Q: What does ωB97M-V/SMD//B3LYP-D4 with no outer waters give for the aqueous conversion of [Sc(NH2OH)(H2O)6]³⁺ (capped octahedral, singlet, ligand bound by 1 O on N, protonated at amine N) to [Sc(NH2OH)(H2O)5]³⁺ (octahedral, singlet, ligand bound by 1 O on N, protonated at amine N) (balanced by liquid water; ligand, in any protonation state: hydroxylamine) (remark: not checked against measurements)?
A: The standard Gibbs free energy change at 25 °C is 0.0 kJ mol⁻¹.

Q: What does ωB97M-V/SMD//B3LYP-D4 with no outer waters give for the aqueous conversion of [TeF4(H2O)] (distorted square pyramidal, singlet) to [TeF4(H2O)2] (octahedral, singlet) (balanced by liquid water) (remark: not checked against measurements)?
A: The standard Gibbs free energy change at 25 °C is 13.8 kJ mol⁻¹.

Q: What does ωB97M-V/SMD//B3LYP-D4 with 12 explicit outer waters and a learned potential's vibrations give for the aqueous conversion of [Sc(H3SiO4)(H2O)5]²⁺ (octahedral, singlet, ligand bound by 1 O, protonated at O ×3) to [Sc(H3SiO4)(H2O)6]²⁺ (pentagonal bipyramidal, singlet, ligand bound by 1 O, protonated at O ×3) (balanced by liquid water; ligand, in any protonation state: silicate) (remark: not checked against measurements; unsure by about 10 kJ/mol)?
A: The standard Gibbs free energy change at 25 °C is 4.0 kJ mol⁻¹.

Task: estimate the ωB97M-V/SMD//B3LYP-D4 with no outer waters result for the aqueous conversion of [CoCl3(OH)(H2O)2]⁻ (octahedral, singlet) to [CoCl3(OH)(H2O)]⁻ (trigonal bipyramidal, quintet) (balanced by liquid water) (remark: not checked against measurements; a closed shell was kept, though an open one is lower).
Answer: standard Gibbs free energy change at 25 °C -25.0 kJ mol⁻¹

Q: What does PBE0-D3(BJ)/SMD//B3LYP-D4 with no outer waters give for the aqueous conversion of [Hf(NCS)(OH)3(H2O)2] (distorted octahedral, singlet, ligand bound by 1 N) to [Hf(NCS)(OH)3(H2O)3] (pentagonal bipyramidal, singlet, ligand bound by 1 N) (balanced by liquid water; ligand, in any protonation state: thiocyanate) (remark: not checked against measurements)?
A: The standard Gibbs free energy change at 25 °C is 35.5 kJ mol⁻¹.

Q: What does LC-ωPBE-D3(BJ)/SMD//B3LYP-D4 with no outer waters give for the aqueous conversion of [Zn(C3H2O4)(OH)(H2O)3]⁻ (distorted trigonal bipyramidal, singlet, ligand bound by 1 carboxyl O) to [Zn(C3H2O4)(OH)(H2O)2]⁻ (tetrahedral, singlet, ligand bound by 1 carboxyl O) (balanced by liquid water; ligand, in any protonation state: malonate) (remark: not checked against measurements)?
A: The standard Gibbs free energy change at 25 °C is -13.5 kJ mol⁻¹.

Q: What does r2SCAN-D4/SMD//B3LYP-D4 with no outer waters give for the aqueous conversion of [CrO2Cl2(H2O)2] (distorted octahedral, singlet) to [CrO2Cl2] (tetrahedral, singlet) (balanced by liquid water) (remark: not checked against measurements)?
A: The standard Gibbs free energy change at 25 °C is -21.0 kJ mol⁻¹.

Q: What does PBE0-D3(BJ)/SMD//B3LYP-D4 with no outer waters give for the aqueous conversion of [Al(C2H6O2)(H2O)5]³⁺ (octahedral, singlet, ligand bound by 1 alcohol OH, protonated at alcohol O and coordinated alcohol O) to [Al(C2H6O2)(H2O)4]³⁺ (octahedral, singlet, ligand bound by 2 alcohol OH, protonated at coordinated alcohol O ×2) (balanced by liquid water; ligand, in any protonation state: ethylene glycol) (remark: not checked against measurements)?
A: The standard Gibbs free energy change at 25 °C is 10.9 kJ mol⁻¹.

Task: estimate the LC-ωPBE-D3(BJ)/SMD//B3LYP-D4 with no outer waters result for the aqueous conversion of [Co(NH3)(OH)(H2O)4]²⁺ (octahedral, singlet) to [Co(NH3)(OH)(H2O)4]²⁺ (octahedral, quintet) (remark: not checked against measurements).
Answer: standard Gibbs free energy change at 25 °C 25.7 kJ mol⁻¹

Q: What does LC-ωPBE-D3(BJ)/SMD//B3LYP-D4 with no outer waters give for the aqueous conversion of [Hf(C2H3O2)(OH)(H2O)4]²⁺ (pentagonal bipyramidal, singlet, ligand bound by 2 carboxyl O) to [Hf(C2H3O2)(OH)(H2O)5]²⁺ (dodecahedral, singlet, ligand bound by 2 carboxyl O) (balanced by liquid water; ligand, in any protonation state: acetate) (remark: not checked against measurements)?
A: The standard Gibbs free energy change at 25 °C is 13.8 kJ mol⁻¹.

Q: What does ωB97M-V/SMD//B3LYP-D4 with no outer waters give for the aqueous conversion of [RuF2(H2O)4]²⁺ (octahedral, triplet) to [RuF2(H2O)4]²⁺ (octahedral, singlet) (remark: not checked against measurements)?
A: The standard Gibbs free energy change at 25 °C is 91.9 kJ mol⁻¹.

Q: What does LC-ωPBE-D3(BJ)/SMD//B3LYP-D4 with no outer waters give for the aqueous conversion of [VO(OH)3(H2O)]⁻ (distorted trigonal bipyramidal, doublet) to [VO(OH)3]⁻ (tetrahedral, doublet) (balanced by liquid water) (remark: not checked against measurements)?
A: The standard Gibbs free energy change at 25 °C is 5.0 kJ mol⁻¹.

Q: What does r2SCAN-D4/SMD//B3LYP-D4 with no outer waters give for the aqueous conversion of [Ga(NH3)(OH)(H2O)4]²⁺ (octahedral, singlet) to [Ga(NH3)(OH)(H2O)3]²⁺ (trigonal bipyramidal, singlet) (balanced by liquid water) (remark: not checked against measurements)?
A: The standard Gibbs free energy change at 25 °C is 17.0 kJ mol⁻¹.

Task: estimate the r2SCAN-D4/SMD//B3LYP-D4 with no outer waters result for the aqueous conversion of [WO2Cl(OH)3]²⁻ (distorted octahedral, singlet) to [WO3Cl(OH)]²⁻ (trigonal bipyramidal, singlet) (balanced by liquid water) (remark: not checked against measurements).
Answer: standard Gibbs free energy change at 25 °C 12.1 kJ mol⁻¹

Q: What does PBE0-D3(BJ)/SMD//B3LYP-D4 with no outer waters give for the aqueous conversion of [NbF5(H2O)2] (pentagonal bipyramidal, singlet) to [NbF5(H2O)] (octahedral, singlet) (balanced by liquid water) (remark: not checked against measurements)?
A: The standard Gibbs free energy change at 25 °C is -12.4 kJ mol⁻¹.

Q: What does LC-ωPBE-D3(BJ)/SMD//B3LYP-D4 with no outer waters give for the aqueous conversion of [Co(C2O4)2(H2O)2]²⁻ (octahedral, quartet, ligand bound by 4 carboxyl O) to [Co(C2O4)2(H2O)3]²⁻ (octahedral, quartet, ligand bound by 3 carboxyl O) (balanced by liquid water; ligand, in any protonation state: oxalate) (remark: not checked against measurements)?
A: The standard Gibbs free energy change at 25 °C is 34.5 kJ mol⁻¹.

Task: estimate the ωB97M-V/SMD//B3LYP-D4 with no outer waters result for the aqueous conversion of [MoO3(H3SiO4)2(H2O)]²⁻ (distorted octahedral, singlet, ligand bound by 2 O, protonated at O ×6) to [MoO2(H3SiO4)2(OH)2]²⁻ (octahedral, singlet, ligand bound by 2 O, protonated at O ×6) (balanced by liquid water; ligand, in any protonation state: silicate) (remark: not checked against measurements).
Answer: standard Gibbs free energy change at 25 °C 10.1 kJ mol⁻¹

Q: What does r2SCAN-D4/SMD//B3LYP-D4 with no outer waters give for the aqueous conversion of [In(NH3)2(OH)(H2O)3]²⁺ (distorted octahedral, singlet) to [In(NH3)2(OH)(H2O)2]²⁺ (trigonal bipyramidal, singlet) (balanced by liquid water) (remark: not checked against measurements)?
A: The standard Gibbs free energy change at 25 °C is 13.6 kJ mol⁻¹.

Q: What does ωB97M-V/SMD//B3LYP-D4 with no outer waters give for the aqueous conversion of [B(C3H3O4)(OH)2(H2O)] (tetrahedral, singlet, ligand bound by 1 carboxyl O, protonated at carboxyl O) to [B(C3H3O4)(OH)2] (trigonal planar, singlet, ligand bound by 1 carboxyl O, protonated at carboxyl O) (balanced by liquid water; ligand, in any protonation state: malonate) (remark: not checked against measurements)?
A: The standard Gibbs free energy change at 25 °C is -15.1 kJ mol⁻¹.

Task: estimate the PBE0-D3(BJ)/SMD//B3LYP-D4 with no outer waters result for the aqueous conversion of [SiF4(H2O)2] (octahedral, singlet) to [SiF4(H2O)] (trigonal bipyramidal, singlet) (balanced by liquid water) (remark: not checked against measurements).
Answer: standard Gibbs free energy change at 25 °C 4.9 kJ mol⁻¹

Task: estimate the r2SCAN-D4/SMD//B3LYP-D4 with no outer waters result for the aqueous conversion of [In(CH2N5)(CH3N5)(OH)(H2O)3]⁺ (octahedral, singlet, ligand bound by 2 ring N, protonated at ring N) to [In(CH3N5)2(OH)2(H2O)2]⁺ (octahedral, singlet, ligand bound by 2 ring N, protonated at ring N ×2) (balanced by liquid water; ligand, in any protonation state: 5-aminotetrazolate) (remark: not checked against measurements).
Answer: standard Gibbs free energy change at 25 °C -5.8 kJ mol⁻¹

Task: estimate the ωB97M-V/SMD//B3LYP-D4 with 12 explicit outer waters and a learned potential's vibrations result for the aqueous conversion of [Cu(C6H5O7)(H2O)3]⁻ (octahedral, doublet, ligand bound by 1 alcohol OH and 2 carboxyl O, protonated at coordinated alcohol O) to [Cu(C6H5O7)(H2O)3]⁻ (square pyramidal, doublet, ligand bound by 1 alcohol OH and 1 carboxyl O, protonated at coordinated alcohol O) (ligand, in any protonation state: citrate) (remark: not checked against measurements; unsure by about 10 kJ/mol).
Answer: standard Gibbs free energy change at 25 °C 36.0 kJ mol⁻¹

Task: estimate the LC-ωPBE-D3(BJ)/SMD//B3LYP-D4 with no outer waters result for the aqueous conversion of [HfCl3(H2O)5]⁺ (dodecahedral, singlet) to [HfCl3(H2O)3]⁺ (octahedral, singlet) (balanced by liquid water) (remark: not checked against measurements).
Answer: standard Gibbs free energy change at 25 °C -17.3 kJ mol⁻¹

Task: estimate the PBE0-D3(BJ)/SMD//B3LYP-D4 with no outer waters result for the aqueous conversion of [Cd(C2O4)(H2O)4] (octahedral, singlet, ligand bound by 2 carboxyl O) to [Cd(C2O4)(H2O)3] (trigonal bipyramidal, singlet, ligand bound by 2 carboxyl O) (balanced by liquid water; ligand, in any protonation state: oxalate) (remark: not checked against measurements).
Answer: standard Gibbs free energy change at 25 °C 2.6 kJ mol⁻¹